BN (F-43m), C on N's site next to a vacancy of N, charge +1, spin 1/2, about Cs symmetry, nucleus: B with 3 N at 1.50 Å, with the most spin
functional: HSE06
remark: in a test radical the isotropic part was over 25% off the all-electron value
boron-11 hyperfine tensor eigenvalue closest to zero: 11.2 MHz
intermediate-magnitude principal value of A(¹¹B): 11.3 MHz
largest-magnitude principal value of A(¹¹B): 51.2 MHz
core contribution to A<sub>iso</sub>(¹¹B): -16.6 MHz

amorphous In-Ga oxide (In:Ga = 2:1), defect-free
functional: r²SCAN ΔSCF
remark: such values missed their lab check; a learned potential made the glass
Δ⟨BE(O 1s) − BE(Ga 2p)⟩ vs. crystalline β-Ga<sub>2</sub>O<sub>3</sub>, average over 8 quenched samples: -0.43 eV
Δ⟨E<sub>B</sub>(O 1s) − E<sub>B</sub>(Ga 2p)⟩ relative to crystalline β-Ga<sub>2</sub>O<sub>3</sub>, minimum of 8 quenched samples: -0.51 eV
change in mean BE difference (O 1s minus Ga 2p) relative to crystalline β-Ga<sub>2</sub>O<sub>3</sub>, upper extreme of 8 quenched samples: -0.36 eV
1σ spread of the change in the mean binding energy difference (O 1s − Ga 2p) across 8 quenched samples: 0.05 eV
sample-averaged shift (8 quenched samples) in the mean O 1s minus In 3d binding-energy difference, referenced to crystalline In<sub>2</sub>O<sub>3</sub>: -0.02 eV
lowest value over 8 quenched samples of the change in the mean O 1s less In 3d binding-energy difference relative to crystalline In<sub>2</sub>O<sub>3</sub>: -0.13 eV

H atom migration along the coincidence-matched Ir(111)/TiN(111) heterointerface with N-terminated TiN, near-coincidence 16:13 cell, rotated through 13.9°, TiN layer under 0.8% and 0.8% in-plane strain
functional: PBEsol
remark: the same calculation in r2SCAN missed its lab check; an idealized interface
segregation energy from the energetically most favorable site in bulk iridium (negative if exothermic): -1.09 eV

H_fcc/Ru(0001) at θ_H = 1, intact adsorbed AlMeCl2, coverage = 0.99/nm2
functional: r²SCAN on r²SCAN+rVV10 geometries
adsorbate-modified work function: 5.80 eV

Cr segregant at the Ta-terminated Mo(110)/WC-type TaN(0001) coincidence interface, one impurity atom per 1.05 nm², near-coincidence match of 15:14 surface cells, in-plane rotation 0.4°, misfit accommodated by straining TaN 1.4% and -0.7%
functional: r2SCAN
remark: not checked against measurements; an idealized interface, with no sites tried inside the TaN
segregation energy at the most stable site, relative to a substitutional site in bulk Mo (negative = favorable segregation): -0.10 eV

vanadium disilicide (P6<sub>2</sub>22), bound P–vacancy pair, with the vacancy on the V site,, P neighbors: 8 Si + 4 V, one Si relocated (Si site → V site), incl. vacancy formation energy, μ(P) from PH<sub>3</sub> (reactant) and H<sub>2</sub> (product), μ(V) from elemental V
functional: PBEsol on rescaled r²SCAN geometries
remark: not checked against measurements
E<sub>sol</sub> (no ZPE): 3.74 eV
impurity solution energy after r2SCAN zero-point correction: 3.56 eV

rearranged hydroxylated hexagonal La<sub>2</sub>O<sub>3</sub>(0001) surface with OH groups, after substitution of Br for 5.0 OH per nm², 1.20 nm² supercell
functional: r²SCAN+rVV10
remark: a rebuilt layer, which a real surface needn't reach
mean atoms-in-molecules (AIM) charge by Bader partitioning for added Br with La coordination number 3: -0.72 e
mean Br-La bond length for added Br bonded to 3 La: 3.133 Å

reaction Ta(N(CH3)2)5(NH3)* → Ta(HN(CH3)2)(N(CH3)2)4(NH2)* on N-terminated ε-TaN(10-11)
functional: optB88-vdW//rev-vdW-DF2
remark: the same calculation in rev-vdW-DF2 missed its lab check; further bonds break past the saddle
reaction barrier measured from the adsorbed reactant: 0.47 eV